Computed values

bare C54-TiSi2(001), surface Si atom (bonded to 4 Ti and 3 Si, and to Sn of the adsorbate; level with the adsorbate-free surface's top heavy atom) beside intact adsorbed Sn(NMe2)4, coverage 0.64 per nm² / r²SCAN ΔSCF on r²SCAN+rVV10 geometries (remark: its lab check passed, but had no case like this; the thin slab distorts; the surface is metastable, as it has a lower form; partly dissociated, with a bond stretched by over 18%; at best metastable, as a reacted form is lower) / E_B(Si 2p3/2) (E_F = 0, calibrated to one experimental line) 99.11 eV / Si 2p3/2 core-level shift with respect to the substrate line 0.14 eV / initial-state part of BE(Si 2p3/2) − BE(substrate Si 2p3/2) 0.33 eV / core-hole screening contribution to the Si 2p3/2 BE shift relative to the substrate signal -0.19 eV